Simulation summary

[harmonic transition-state theory on r2SCAN+rVV10//rev-vdW-DF2] surface reaction C2H4(ads) + O(ads) → CH2CH(ads) + OH(ads) on Co(0001) (remark: the same calculation in rev-vdW-DF2 missed its lab check on barriers): log10 of the forward rate constant in s⁻¹ (200 °C, per site at unit coverages) = 2.9, log10 of the forward rate constant in s⁻¹ (300 °C, per site at unit coverages) = 4.6, log10 of the forward rate constant in s⁻¹ (400 °C, per site at unit coverages) = 5.8, log10 of the backward rate constant in s⁻¹ (300 °C, per site at unit coverages) = 6.6
[LAK + defect scattering theory] Ru (P63/mmc), Ni on Ru's site: residual resistivity in the dilute limit (averaged over directions) = 2.88 μΩ cm per at.%
[r2SCAN+rVV10] brookite TiO2, stress-free, space group Pbca (remark: not checked against measurements; the brookite cell's phonons weren't tested): mean bond length of Ti = 1.943 Å, effective coordination number of Ti = 5.8
[HSE06] F on O's site in amorphous In-Zn oxide (In:Zn = 1:1), at an O site originally bonded to Zn at 1.93 Å, Zn at 1.95 Å, In at 2.05 Å, Zn at 2.18 Å, Fermi level at the conduction band minimum, against ½F2 and ½O2 (remark: a learned potential made the glass; not checked against measurements; one site in one model; includes a lasting rearrangement of the glass): formation energy (charge -1) = 3.57 eV
[ωB97M-V//ωB97X-D3(BJ)] gas-phase electron-impact dissociative ionization SnOCl + e⁻ → Cl⁺ + SnO + 2e⁻ (remark: not checked against measurements; unsure, as CCSD(T) disagrees): thermochemical threshold energy at 0 K = 15.00 eV
[rev-vdW-DF2//r2SCAN+rVV10] clean tungsten (110) surface, reaction MoO2Cl2 → MoO2Cl* + Cl* at a full inhibitor layer of butanal (bound by butanal → C4H7O* + ½ H2; 4.0 per nm²), simulation cell cross-section 1.48 nm² (remark: not checked against measurements): transition-state energy (relative to the separated reactants) = -0.15 eV, activation barrier (from the adsorbed state) = 0.95 eV, reaction energy (from the separated reactants to the adsorbed products) = -0.92 eV
[LDA] Ca-doped m-ZrO2 (P21/c), 3.12 cat% Ca, with 1.56% compensating O vacancies, polar-phase (111) in-plane lattice, ε_∥ = +3%, this phase in its lowest-energy epitaxial orientation, single quasirandom Zr31CaO63 supercell (remark: not checked against measurements): shortest edge of the pseudocubic cell = 4.955 Å, middle edge of the pseudocubic cell = 5.109 Å, longest edge of the pseudocubic cell = 5.326 Å
[PBEsol on r2SCAN geometries] Cl-passivated 2×1 Si(100) surface with each dimer atom capped by a single Cl, one impact of a neutral 15 eV Ar atom, incident along the normal, aimed at a point 0.1 Å from the highest atom, which is Cl, on a line that passes 0.10 Å from Cl 1.9 Å above the top and 0.67 Å from Si at the top, slab at 0 K, at the moment of the greatest force on the projectile (remark: not checked against measurements; one trajectory, not a mean): potential energy (relative to the slab at rest and the projectile far away) = 7.83 eV
[ωB97M-V//r2SCAN+rVV10] HfBr4 adsorbed on amorphous Al2O3 with 7.2 OH per nm², coverage 0.90 per nm², intact (remark: not checked against measurements; one small patch, and a learned potential made the glass; the surface is metastable, as it has a lower form; a bond of the surface opens): adsorption energy (negative if bound) = -2.75 eV
[r2SCAN on HSE06 geometries] bixbyite In2O3 (Ia-3), Al on In's site, charge +1, spin 1/2, on the In site with 6 O at a mean 2.19 Å, about C2 symmetry, nucleus: Al with 6 O at 1.93 to 2.00 Å, part of the defect, 1.93 Å from the atom with the most spin (remark: the sign means little, as η is near 1): quadrupole coupling eQVzz/h of ²⁷Al = 2.33 MHz
[rev-vdW-DF2] an adlayer of atomic Cl on Si/Ti-terminated Ti5Si3(0001), 1.44 nm² cell: work function (8.3 per nm²) = 6.00 eV, mean Bader charge per adsorbate (8.3 per nm²) = -0.57 e
[CCSD(T)//ωB97X-D3(BJ)] gas-phase dissociation GeH3(vinyl) → GeH2(vinyl) + H (remark: not checked against measurements): bond dissociation energy at 0 K = 3.54 eV
[rev-vdW-DF2] cyclo[C(CH2CH3)(SiI2)CHCHCHCH] adsorbed on Ni-terminated δ-Ni2Si(100) (axes b < a < c) (remark: this method missed its lab check; some starts fell apart, so it may be short-lived): formation energy (against CH4(g), SiH4(g), HI(g) and H2(g)) = 2.29 eV
[rev-vdW-DF2] BH3 on Rh(211): zero-point energy change on adsorption = 0.01 eV, net Bader charge on the adsorbate = -0.10 e, work function change on adsorption (one adsorbate per 1.07 nm²) = -0.02 eV, highest harmonic wavenumber of the adsorbate = 1841 cm-1
[r2SCAN] reduced-density amorphous InGaZnO4 (ρ = 5.53 g cm⁻³), O atom (bonded to 1 In and 2 Ga; 3.28 Å from the defect) at an O vacancy (charge +2; the missing O was bonded to 2 In and 2 Zn; nearest metals In at 2.0 Å, Zn at 2.5 Å, In at 2.6 Å, Zn at 3.1 Å and Zn at 3.3 Å) (remark: such values missed their lab check; a learned potential made the glass; includes a lasting rearrangement of the glass): quadrupole coupling C_Q of ¹⁷O = 5.86 MHz, field-gradient asymmetry η = 0.60
[HSE06 on r2SCAN+rVV10 geometries] polar Pca2₁ HfO2 containing Sr on 3.12% of cation sites together with compensating O-site vacancies on 1.56% of O sites, -1% biaxially strained (111) film, disorder represented by a single Hf31SrO63 SQS, concerted polarization flip via Pbcm as the oxygens pass between cations from one side of their plane to the other: computed band gap (at the transition state) = 5.00 eV
[HSE06-D3(BJ)//r2SCAN+rVV10] amorphous SiO2 with 4.1 OH/nm², reaction O-H* + O-SiPh(OMe)2* → (O)2SiPh(OMe)* + MeOH (later ligand exchange; following O-H* + SiPh(OMe)3 → O-SiPh(OMe)2* + MeOH; the grafted Si is bonded to one O of the surface), periodic surface cell, 1.45 nm² (remark: not checked against measurements; one patch of a glass that a learned potential made): reaction energy (to the separated products, at the best site found) = 0.88 eV
[DD-PBE0 on HSE06 geometries] wurtzite zinc oxide (#186), vacant Zn site next to Cu at the Zn position, charge -2, spin 1/2, about Cs symmetry, nucleus: Zn with 4 O at 1.94 to 1.97 Å, 3.29 Å from the atom with the most spin: quadrupole coupling eQVzz/h of ⁶⁷Zn = -1.51 MHz, net spin on the atom (in its Voronoi cell) = 0.000 electrons
[rev-vdW-DF2//r2SCAN+rVV10] amorphous form of HfF4, reaction Hf(hfac)3* + F* + Hhfac(g) → Hf(hfac)4* + HF(g) at a top Hf atom (originally bonded to 6 F), 1.39 nm^2 surface supercell (remark: not checked against measurements; a state may be metastable; crowded by its periodic images; includes a rearrangement of the surface; one site of one small amorphous model): reaction energy of the ligand's uptake = 0.37 eV
[transition-state theory with Eckart tunneling on PBE0-D3(BJ)//ωB97X-D3(BJ)] the gas-phase addition MoO2Br2 + CH3OH → MoO(CH3O)(OH)Br2 (remark: not checked against measurements; may be far slower at low pressure): log10 of the rate constant in cm³ molecule⁻¹ s⁻¹ (100 °C, high-pressure limit) = -22.7, log10 of the rate constant in cm³ molecule⁻¹ s⁻¹ (200 °C, high-pressure limit) = -21.1, log10 of the rate constant in cm³ molecule⁻¹ s⁻¹ (300 °C, high-pressure limit) = -20.0, log10 of the rate constant in cm³ molecule⁻¹ s⁻¹ (400 °C, high-pressure limit) = -19.1
[r2SCAN+rVV10//rev-vdW-DF2] reaction RuH2(PF3)4(g) + Al(CH3)3(g) → RuAl(s) + 4 PF3(g) + 1/2 C2H6(g) + 2 CH4(g) (remark: this method missed its lab check, putting depositions too far uphill): electronic reaction energy = 0.01 eV, reaction free energy with each gas at 1 bar (200 °C) = -2.92 eV, reaction free energy with each gas at 1 bar (300 °C) = -3.51 eV, reaction free energy with each gas at 1 bar (400 °C) = -4.08 eV
[r2SCAN] C (Fd-3m), As on C's site, net spin 0 μB at charge +1 and 1 μB at charge 0 (remark: depends on the cell's size; such values missed their lab check): relaxation energy (charge +1, from the geometry of charge 0) = 0.06 eV, Huang Rhys factor (charge +1, from the geometry of charge 0) = 1.0, effective phonon energy (charge +1, along the +1/0 configuration coordinate) = 63 meV, relaxation energy (charge 0, from the geometry of charge +1) = 0.04 eV, Huang Rhys factor (charge 0, from the geometry of charge +1) = 0.76, effective phonon energy (charge 0, along the +1/0 configuration coordinate) = 50 meV
[LC-ωPBE-D3(BJ)/SMD//B3LYP-D4 with no outer waters and a literature proton hydration energy] ionization of the monoanion [Ta(O2)(OH)4(H2O)]⁻ to the dianion [Ta(O2)(OH)5]²⁻ and H⁺ in aqueous media, ligand, in any protonation state: peroxide (remark: the same calculation in ωB97M-V/SMD missed its lab check; the method's mean absolute error on like measurements is 4.1 log units): pKa at 25 °C = 10.5
[PBE0-D3(BJ)//ωB97X-D3(BJ)] the gas-phase ion-pair formation e⁻ + Sc(SH)3 → Sc(SH)2⁺ + SH⁻ + e⁻ (remark: not checked against measurements): thermochemical threshold energy at 0 K = 8.40 eV
[ωB97M-V//ωB97X-D3(BJ)] gaseous c-C5F10, name: decafluorocyclopentane (remark: probably too low, as the hole spreads too widely): vertical ionization energy = 12.69 eV
[r2SCAN+rVV10] free-standing (110) slab of polar orthorhombic (Pca21) HfO2 with 8 cation layers, c-axis polarization, NH-for-O substitution on both sides of the slab (3 per side, cell area 36 Å²) (remark: not checked against measurements): change from the bulk in the spacing between cation layers 1 and 2 (counted from the surface, mean of both faces) = -1.4 %, change from the bulk in the spacing between cation layers 2 and 3 (counted from the surface, mean of both faces) = -1.4 %, change from the bulk in the spacing between cation layers 3 and 4 (counted from the surface, mean of both faces) = 2.7 %, change from the bulk in the spacing between cation layers 4 and 5 (counted from the surface, mean of both faces) = -1.4 %
[PBE0-D3(BJ)//ωB97X-D3(BJ)] process e⁻ + Ir(NH2)3 → Ir(NH2)2⁻ + NH2 (DEA, gas phase) (remark: not checked against measurements): thermochemical threshold energy at 0 K = 2.36 eV
[LC-ωPBE-D3(BJ)/SMD//B3LYP-D4 with no outer waters] aqueous-phase ligand exchange [Mg(H2O)6]²⁺ + C6H5O7³⁻ → [Mg(C6H5O7)(H2O)3]⁻ + 3 H2O, ligand, in any protonation state: citrate (remark: the same calculation in ωB97M-V/SMD missed its lab check; the method's mean absolute error on like measurements is 8.8 log units): log10 of the binding constant at 25 °C = 18.9
[LAK] rock-salt lutetium monosulfide (remark: not checked against measurements): ballistic conductance per area (across the (001) plane) = 0.743 ×10¹⁵ S/m², ballistic conductance per area (across the (110) plane) = 0.812 ×10¹⁵ S/m², ballistic conductance per area (across the (111) plane) = 0.839 ×10¹⁵ S/m², ballistic conductance per area (mean over all planes) = 0.801 ×10¹⁵ S/m²
[r2SCAN with half a core hole] amorphous-phase Ga2O3, O atom (neighbours Ga at 1.95 Å (which has 3 O), Ga at 1.97 Å (5 O), Ga at 2.00 Å (4 O), Ga at 2.10 Å (5 O); 2.22 Å from the defect) at an O vacancy (charge 0; the missing O was bonded to 3 Ga; nearest metals Ga at 1.6 Å, Ga at 1.6 Å, Ga at 1.9 Å, Ga at 3.4 Å and Ga at 3.5 Å), broadening = 1 eV, energy calibrated to expt. ZnO peak (remark: not checked against measurements; a learned potential made the glass): peak cross-section of the O K-edge absorption (1st of 5 peaks) = 0.54 Mb, peak cross-section of the O K-edge absorption (2nd of 5 peaks) = 1.07 Mb, peak cross-section of the O K-edge absorption (3rd of 5 peaks) = 1.11 Mb, peak cross-section of the O K-edge absorption (4th of 5 peaks) = 0.73 Mb, peak cross-section of the O K-edge absorption (5th of 5 peaks) = 0.86 Mb
[LC-ωPBE-D3(BJ)/SMD//B3LYP-D4] attack of HF in water that breaks the Ge-Ge bond of Ge(GeH3)(SiH3)(OH)-GeH3 (a model cluster for SiGe), with 3 extra water molecules treated explicitly, 1 mol L⁻¹ etchant, direct pathway involving no adduct (remark: this method missed its lab check): Gibbs energy of the reactant complex relative to the separated reactants (25 °C) = 16.0 kJ/mol, Gibbs energy of the transition state relative to the separated reactants (Ge-F forms, Ge-Ge breaks and 2 H transfers, 25 °C) = 147.4 kJ/mol, Gibbs energy of the product complex relative to the separated reactants (25 °C) = 8.7 kJ/mol
[r2SCAN+rVV10 with PBEsol's Born charges and ε∞] coherent, periodic (111) multilayer of perovskite-phase SrTiO3 and SrZrO3, stress-free P21/c phase, 1/3 cation-plane repeat, pseudocubic a ≤ b ≤ c, monodomain, clamped (constant strain) at 0 K (remark: not checked against measurements; omits the quantum motion that keeps real SrTiO3 non-polar): mean static permittivity = 51.5, static permittivity normal to the layers = 46.4, static permittivity along a = 52.5, static permittivity along b = 51.0, static permittivity along c = 51.0